Simulation summary

Q: What does ωB97M-V/SMD//B3LYP-D4 give for the Ge-Ge bond-breaking attack of HF₂⁻(aq) on the GeH(GeH₃)(OH)-GeH₃ cluster model of germanium (with 3 extra water molecules treated explicitly, 1 mol L⁻¹ etchant, direct pathway involving no adduct) (remark: this method missed its lab check)?
A: The Gibbs energy of the reactant complex relative to the separated reactants (25 °C) is 21.5 kJ/mol, the Gibbs energy of the first transition state relative to the separated reactants (Ge-F forms and Ge-Ge breaks, 25 °C) is 117.8 kJ/mol, the Gibbs energy of the intermediate relative to the separated reactants (with the bond broken and a new group on the center, 25 °C) is 111.8 kJ/mol, the Gibbs energy of the second transition state relative to the separated reactants (2 H transfers, 25 °C) is 124.6 kJ/mol and the Gibbs energy of the product complex relative to the separated reactants (25 °C) is -3.1 kJ/mol.

Task: estimate the PBE0-D3(BJ)/SMD//B3LYP-D4 result for the aqueous oxidation of the Si-H bond of Si(GeH3)F2-H (a cluster model of SiGe) by HO2⁻ (3 further explicit waters, etchant at 1 mol/L, multistep oxidation) (remark: this method missed its lab check).
Answer: Gibbs energy of the reactant complex relative to the separated reactants (25 °C) 19.2 kJ/mol, Gibbs energy of the intermediate relative to the separated reactants (adduct, 25 °C) -45.6 kJ/mol, Gibbs energy of the second transition state relative to the separated reactants (H-O forms, Si-H breaks, O-O breaks and H transfer, 25 °C) 7.7 kJ/mol and Gibbs energy of the product complex relative to the separated reactants (25 °C) -488.7 kJ/mol

Task: estimate the LC-ωPBE-D3(BJ)/SMD//B3LYP-D4 result for Si-Si bond cleavage in Si(SiH₃)₃-SiH₃ (a cluster model of silicon) by OH⁻ in aqueous solution (with 3 extra water molecules treated explicitly, 1 mol L⁻¹ etchant, direct pathway involving no adduct) (remark: this method missed its lab check).
Answer: Gibbs energy of the reactant complex relative to the separated reactants (25 °C) 36.6 kJ/mol, Gibbs energy of the first transition state relative to the separated reactants (Si-O forms, Si-Si breaks and H transfer, 25 °C) 76.9 kJ/mol, Gibbs energy of the intermediate relative to the separated reactants (with the bond broken and a new group on the center, 25 °C) 60.0 kJ/mol, Gibbs energy of the second transition state relative to the separated reactants (H transfer, 25 °C) 77.0 kJ/mol and Gibbs energy of the product complex relative to the separated reactants (25 °C) -37.8 kJ/mol

Q: What does r2SCAN-D4/SMD//B3LYP-D4 give for the aqueous-phase peroxyacetic acid oxidation of the Ge-H bond in a Ge(SiH₃)F₂-H cluster representing SiGe (3 more waters included explicitly, 1 mol dm⁻³ etchant, oxidation proceeds stepwise) (remark: this method missed its lab check)?
A: The Gibbs energy of the reactant complex relative to the separated reactants (25 °C) is 20.9 kJ/mol, the Gibbs energy of the intermediate relative to the separated reactants (adduct, 25 °C) is 26.1 kJ/mol, the Gibbs energy of the second transition state relative to the separated reactants (H-O forms, Ge-H breaks, O-O breaks and H transfer, 25 °C) is 79.6 kJ/mol and the Gibbs energy of the product complex relative to the separated reactants (25 °C) is -363.9 kJ/mol.

Task: estimate the ωB97M-V/C-PCM//B3LYP-D4 result for the aqueous cleavage of the Si-O bond of Si(OSiH3)2(SiH3)-OSiH3 (a cluster model of silicon's native oxide) by HF (3 additional explicit H₂O, etchant at 1 mol L⁻¹, associative reaction path) (remark: this method missed its lab check).
Answer: Gibbs energy of the reactant complex relative to the separated reactants (25 °C) 40.7 kJ/mol, Gibbs energy of the first transition state relative to the separated reactants (Si-F forms and 2 H transfers, 25 °C) 71.7 kJ/mol, Gibbs energy of the intermediate relative to the separated reactants (adduct, 25 °C) 63.3 kJ/mol, Gibbs energy of the second transition state relative to the separated reactants (Si-O breaks and H transfer, 25 °C) 64.8 kJ/mol and Gibbs energy of the product complex relative to the separated reactants (25 °C) 33.2 kJ/mol

Q: What does DLPNO-CCSD(T)/CBS//B3LYP-D4 plus ωB97M-V/SMD solvation give for the aqueous cleavage of the Si-H bond of Si(SiH3)(CH3)(OH)-H (a cluster model of silicon with carbon) by water (3 further explicit waters, in pure water, associative path) (remark: this method missed its lab check)?
A: The Gibbs energy of the reactant complex relative to the separated reactants (25 °C) is 15.7 kJ/mol, the Gibbs energy of the intermediate relative to the separated reactants (adduct, 25 °C) is 122.9 kJ/mol, the Gibbs energy of the second transition state relative to the separated reactants (Si-H breaks and 2 H transfers, 25 °C) is 133.8 kJ/mol and the Gibbs energy of the product complex relative to the separated reactants (25 °C) is -70.5 kJ/mol.

Task: estimate the r2SCAN-D4/SMD//B3LYP-D4 result for the aqueous cleavage of the Si-C bond of Si(OH)3-C2H5 (a cluster model of a low-k film, as made or after a plasma) by water (3 further explicit waters, in pure water, dissociative path) (remark: this method missed its lab check).
Answer: Gibbs energy of the reactant complex relative to the separated reactants (25 °C) 9.3 kJ/mol, Gibbs energy of the first transition state relative to the separated reactants (Si-C breaks and 3 H transfers, 25 °C) 178.0 kJ/mol, Gibbs energy of the intermediate relative to the separated reactants (with the bond broken and nothing in its place, 25 °C) 103.3 kJ/mol and Gibbs energy of the product complex relative to the separated reactants (25 °C) -83.3 kJ/mol

Task: estimate the ωB97M-V/C-PCM//B3LYP-D4 result for NH₃-mediated hydrolytic cleavage of the Si–Si bond of the silicon model cluster Si(SiH₃)F₂-SiH₃ in water (3 additional explicit H₂O, etchant at 1 mol L⁻¹, associative reaction path) (remark: this method missed its lab check).
Answer: Gibbs energy of the reactant complex relative to the separated reactants (25 °C) 20.0 kJ/mol, Gibbs energy of the first transition state relative to the separated reactants (Si-O forms and 2 H transfers, 25 °C) 38.9 kJ/mol, Gibbs energy of the intermediate relative to the separated reactants (adduct, 25 °C) -13.5 kJ/mol, Gibbs energy of the second transition state relative to the separated reactants (Si-Si breaks and H transfer, 25 °C) 29.8 kJ/mol and Gibbs energy of the product complex relative to the separated reactants (25 °C) -132.8 kJ/mol

Task: estimate the r2SCAN-D4/SMD//B3LYP-D4 result for the aqueous cleavage of the B-N bond of B(OH)2-NHB(NH2)2 (a cluster model of boron nitride) by HF with H3O⁺ (3 further explicit waters, etchant at 1 mol/L, its parts already together, associative path) (remark: this method missed its lab check).
Answer: Gibbs energy of the reactant complex relative to the separated reactants (25 °C) -21.2 kJ/mol, Gibbs energy of the first transition state relative to the separated reactants (B-F forms and H transfer, 25 °C) 15.9 kJ/mol, Gibbs energy of the first intermediate relative to the separated reactants (adduct, 25 °C) -6.5 kJ/mol, Gibbs energy of the second transition state relative to the separated reactants (H transfer, 25 °C) 3.3 kJ/mol, Gibbs energy of the second intermediate relative to the separated reactants (adduct, 25 °C) -21.4 kJ/mol and Gibbs energy of the third transition state relative to the separated reactants (B-N breaks, 25 °C) -21.6 kJ/mol

Q: What does PBE0-D3(BJ)/SMD//B3LYP-D4 give for the aqueous cleavage of the Ga-O bond of Ga(OH)2(H2O)-OIn(OH)2(H2O) (a cluster model of an oxide of In, Ga, Zn or Sn, such as IGZO or ITO) by HF2⁻ (plus 3 explicit H2O, etchant conc. 1 M, route beginning with attachment of the incoming group to the metal) (remark: this method missed its lab check; includes the metal's uptake of water; the metal may hold too few waters; forms with a further bridge, which can be much lower, were left out)?
A: The Gibbs energy of the reactant complex relative to the separated reactants (25 °C) is -40.1 kJ/mol, the Gibbs energy of the first transition state relative to the separated reactants (Ga-F forms, 25 °C) is -23.1 kJ/mol, the Gibbs energy of the first intermediate relative to the separated reactants (with the bond whole and a new group other than water on the metal, 25 °C) is -38.5 kJ/mol, the Gibbs energy of the second transition state relative to the separated reactants (Ga-F forms, 25 °C) is -27.4 kJ/mol, the Gibbs energy of the second intermediate relative to the separated reactants (with the bond whole and a new group other than water on the metal, 25 °C) is -42.0 kJ/mol and the Gibbs energy of the product complex relative to the separated reactants (25 °C) is -33.3 kJ/mol.

Task: estimate the PBE0-D3(BJ)/SMD//B3LYP-D4 result for Si–Ge bond cleavage in SiH₂(GeH₃)-GeH₃ (a cluster model of SiGe) by OH⁻ in aqueous solution (3 additional explicit H₂O, etchant at 1 mol L⁻¹, associative reaction path) (remark: this method missed its lab check).
Answer: Gibbs energy of the reactant complex relative to the separated reactants (25 °C) 29.3 kJ/mol, Gibbs energy of the first transition state relative to the separated reactants (Si-O forms, 25 °C) 55.9 kJ/mol, Gibbs energy of the first intermediate relative to the separated reactants (adduct, 25 °C) 28.8 kJ/mol, Gibbs energy of the second intermediate relative to the separated reactants (with the bond broken and a new group on the center, 25 °C) 24.5 kJ/mol, Gibbs energy of the third transition state relative to the separated reactants (H transfer, 25 °C) 27.3 kJ/mol and Gibbs energy of the product complex relative to the separated reactants (25 °C) -42.7 kJ/mol

Q: What does ωB97M-V/C-PCM//B3LYP-D4 give for the breaking of the silicon-silicon bond in Si(SiH₃)₂(OH)-SiH₃ (a molecular model of silicon) by liquid water (associative pathway in pure water, 6 extra explicit H2O) (remark: this method missed its lab check)?
A: The Gibbs energy of the reactant complex relative to the separated reactants (25 °C) is 12.2 kJ/mol, the Gibbs energy of the first transition state relative to the separated reactants (Si-O forms and 2 H transfers, 25 °C) is 97.7 kJ/mol, the Gibbs energy of the first intermediate relative to the separated reactants (adduct, 25 °C) is 97.0 kJ/mol, the Gibbs energy of the second transition state relative to the separated reactants (Si-Si breaks and H transfer, 25 °C) is 102.9 kJ/mol, the Gibbs energy of the second intermediate relative to the separated reactants (with the bond broken and a new group on the center, 25 °C) is 90.8 kJ/mol and the Gibbs energy of the product complex relative to the separated reactants (25 °C) is -76.8 kJ/mol.

Q: What does ωB97M-V/SMD//B3LYP-D4 give for the aqueous cleavage of the In-O bond of In(OH)2(H2O)-OSn(OH)3 (a cluster model of an oxide of In, Ga, Zn or Sn, such as IGZO or ITO) by F⁻ (3 further explicit waters, etchant at 1 mol/L, a path on which the metal first binds the new group) (remark: this method missed its lab check; includes the metal's uptake of water; the metal may hold too few waters; forms with a further bridge, which can be much lower, were left out)?
A: The Gibbs energy of the reactant complex relative to the separated reactants (25 °C) is -83.6 kJ/mol, the Gibbs energy of the first transition state relative to the separated reactants (In-F forms, 25 °C) is -57.0 kJ/mol, the Gibbs energy of the intermediate relative to the separated reactants (with the bond whole and a new group other than water on the metal, 25 °C) is -98.2 kJ/mol, the Gibbs energy of the second transition state relative to the separated reactants (In-O breaks, 25 °C) is -63.6 kJ/mol and the Gibbs energy of the product complex relative to the separated reactants (25 °C) is -75.7 kJ/mol.

Q: What does ωB97M-V/C-PCM//B3LYP-D4 give for the aqueous cleavage of the Si-Si bond of SiH2(OH)-SiH2SiH3 (a cluster model of silicon) by F⁻ (3 further explicit waters, etchant at 1 mol/L, associative path) (remark: this method missed its lab check)?
A: The Gibbs energy of the reactant complex relative to the separated reactants (25 °C) is 20.2 kJ/mol, the Gibbs energy of the first transition state relative to the separated reactants (Si-F forms, 25 °C) is 41.3 kJ/mol, the Gibbs energy of the first intermediate relative to the separated reactants (adduct, 25 °C) is 24.3 kJ/mol, the Gibbs energy of the second transition state relative to the separated reactants (Si-Si breaks, 25 °C) is 34.8 kJ/mol, the Gibbs energy of the second intermediate relative to the separated reactants (with the bond broken and a new group on the center, 25 °C) is 21.3 kJ/mol and the Gibbs energy of the third transition state relative to the separated reactants (H transfer, 25 °C) is 25.3 kJ/mol.

Task: estimate the LC-ωPBE-D3(BJ)/SMD//B3LYP-D4 result for Ga–N bond cleavage in Ga(OH)₂(H₂O)-NHGa(OH)₂(H₂O) (a cluster model of GaN) by OH⁻ in aqueous solution (3 additional explicit water molecules, 1 M etchant, hydrolysis) (remark: this method missed its lab check; includes the metal's uptake of water; the metal may hold too few waters; forms with a further bridge, which can be much lower, were left out).
Answer: Gibbs energy of the reactant complex relative to the separated reactants (25 °C) -49.5 kJ/mol, Gibbs energy of the transition state relative to the separated reactants (Ga-N breaks, 25 °C) 17.7 kJ/mol and Gibbs energy of the product complex relative to the separated reactants (25 °C) -53.0 kJ/mol

Q: What does PBE0-D3(BJ)/SMD//B3LYP-D4 give for the aqueous oxidation of the Si-Ge bond of SiHF2-GeH3 (a cluster model of SiGe) by HO2⁻ (3 further explicit waters, etchant at 1 mol/L, multistep oxidation) (remark: this method missed its lab check)?
A: The Gibbs energy of the reactant complex relative to the separated reactants (25 °C) is 27.4 kJ/mol, the Gibbs energy of the intermediate relative to the separated reactants (adduct, 25 °C) is -47.3 kJ/mol, the Gibbs energy of the second transition state relative to the separated reactants (Ge-O forms, Si-Ge breaks, O-O breaks and H transfer, 25 °C) is -20.9 kJ/mol and the Gibbs energy of the product complex relative to the separated reactants (25 °C) is -493.9 kJ/mol.

Task: estimate the PBE0-D3(BJ)/SMD//B3LYP-D4 result for Si–Ge bond oxidation in Si(GeH₃)(OH)₂-GeH₃ (SiGe model cluster) by aqueous ClO⁻ (3 more waters included explicitly, 1 mol dm⁻³ etchant, oxidation proceeds stepwise) (remark: this method missed its lab check).
Answer: Gibbs energy of the reactant complex relative to the separated reactants (25 °C) 10.7 kJ/mol, Gibbs energy of the intermediate relative to the separated reactants (adduct, 25 °C) 33.1 kJ/mol, Gibbs energy of the second transition state relative to the separated reactants (Ge-O forms, Si-Ge breaks and O-Cl breaks, 25 °C) 39.2 kJ/mol and Gibbs energy of the product complex relative to the separated reactants (25 °C) -421.0 kJ/mol

Q: What does r2SCAN-D4/SMD//B3LYP-D4 give for the aqueous reaction of water with the InP model cluster In(OH)₂(H₂O)-PH₂ that breaks the In–P bond (microsolvated by 2 additional waters, hydrolysis in pure water) (remark: this method missed its lab check; includes the metal's uptake of water; the metal may hold too few waters)?
A: The Gibbs energy of the reactant complex relative to the separated reactants (25 °C) is -12.7 kJ/mol, the Gibbs energy of the first transition state relative to the separated reactants (H transfer, 25 °C) is 66.6 kJ/mol, the Gibbs energy of the intermediate relative to the separated reactants (with the bond whole and no new group other than water on the metal, 25 °C) is 22.7 kJ/mol, the Gibbs energy of the second transition state relative to the separated reactants (In-P breaks, 25 °C) is 37.6 kJ/mol and the Gibbs energy of the product complex relative to the separated reactants (25 °C) is 36.2 kJ/mol.

Task: estimate the r2SCAN-D4/SMD//B3LYP-D4 result for the aqueous cleavage of the Ga-O bond of Ga(OH)2(H2O)-OZn(OH)(H2O)2 (a cluster model of an oxide of In, Ga, Zn or Sn, such as IGZO or ITO) by OH⁻ (3 additional explicit water molecules, 1 M etchant, hydrolysis) (remark: this method missed its lab check; includes the metal's uptake of water; the metal may hold too few waters; forms with a further bridge, which can be much lower, were left out).
Answer: Gibbs energy of the reactant complex relative to the separated reactants (25 °C) -36.5 kJ/mol, Gibbs energy of the transition state relative to the separated reactants (Ga-O breaks, 25 °C) -0.3 kJ/mol and Gibbs energy of the product complex relative to the separated reactants (25 °C) -28.7 kJ/mol

Task: estimate the ωB97M-V/SMD//B3LYP-D4 result for the aqueous cleavage of the Si-H bond of Si-H at a corner of a ten-atom cage cut from silicon and capped with H, as on a (111) face (a cluster model of silicon) by HF (with 3 extra water molecules treated explicitly, 1 mol L⁻¹ etchant, direct pathway involving no adduct) (remark: this method missed its lab check).
Answer: Gibbs energy of the reactant complex relative to the separated reactants (25 °C) 28.4 kJ/mol, Gibbs energy of the transition state relative to the separated reactants (Si-F forms, Si-H breaks and 3 H transfers, 25 °C) 127.8 kJ/mol and Gibbs energy of the product complex relative to the separated reactants (25 °C) -23.6 kJ/mol

Q: What does r2SCAN-D4/SMD//B3LYP-D4 give for the aqueous reaction of water with the SiGe model cluster Ge(GeH₃)₂(OH)-SiH₃ that breaks the Ge–Si bond (in neat water with 3 additional explicit waters, direct route without adduct formation) (remark: this method missed its lab check)?
A: The Gibbs energy of the reactant complex relative to the separated reactants (25 °C) is 12.0 kJ/mol, the Gibbs energy of the transition state relative to the separated reactants (Ge-O forms, Ge-Si breaks and H transfer, 25 °C) is 162.8 kJ/mol and the Gibbs energy of the product complex relative to the separated reactants (25 °C) is 3.8 kJ/mol.

Q: What does r2SCAN-D4/SMD//B3LYP-D4 give for the Ge-N bond-breaking reaction in wet etching of an oxidized germanium nitride surface (modeled as the cluster Ge(OH)₃-NHGe(OH)₃) by aqueous HF (3 additional explicit H₂O, etchant at 1 mol L⁻¹, associative reaction path) (remark: this method missed its lab check)?
A: The Gibbs energy of the reactant complex relative to the separated reactants (25 °C) is 2.9 kJ/mol, the Gibbs energy of the first transition state relative to the separated reactants (Ge-F forms and H transfer, 25 °C) is 14.2 kJ/mol, the Gibbs energy of the first intermediate relative to the separated reactants (adduct, 25 °C) is 4.1 kJ/mol, the Gibbs energy of the second transition state relative to the separated reactants (H transfer, 25 °C) is 5.5 kJ/mol, the Gibbs energy of the second intermediate relative to the separated reactants (adduct, 25 °C) is -30.5 kJ/mol and the Gibbs energy of the third transition state relative to the separated reactants (Ge-N breaks, 25 °C) is -8.8 kJ/mol.

Q: What does ωB97M-V/SMD//B3LYP-D4 give for the reaction of the silicon oxynitride model cluster Si(NH₂)₃-OSiH₃ with HF and H₃O⁺ in water to break the Si–O bond (3 additional explicit water molecules, 1 M preassociated etchant, associative pathway) (remark: this method missed its lab check)?
A: The Gibbs energy of the reactant complex relative to the separated reactants (25 °C) is -33.6 kJ/mol, the Gibbs energy of the first transition state relative to the separated reactants (Si-F forms and 2 H transfers, 25 °C) is -21.0 kJ/mol, the Gibbs energy of the first intermediate relative to the separated reactants (adduct, 25 °C) is -65.1 kJ/mol, the Gibbs energy of the second intermediate relative to the separated reactants (adduct, 25 °C) is -113.1 kJ/mol, the Gibbs energy of the third transition state relative to the separated reactants (Si-O forms, 25 °C) is -79.4 kJ/mol and the Gibbs energy of the third intermediate relative to the separated reactants (adduct, 25 °C) is -106.9 kJ/mol.

Q: What does ωB97M-V/SMD//B3LYP-D4 give for the aqueous cleavage of the Si-O bond of Si(CH(CH3)2)(OH)2-OSiH3 (a cluster model of a low-k film or a silane's monolayer) by water (associative pathway in pure water, 3 extra explicit H2O) (remark: this method missed its lab check)?
A: The Gibbs energy of the reactant complex relative to the separated reactants (25 °C) is 11.0 kJ/mol, the Gibbs energy of the intermediate relative to the separated reactants (adduct, 25 °C) is 112.1 kJ/mol and the Gibbs energy of the product complex relative to the separated reactants (25 °C) is 30.6 kJ/mol.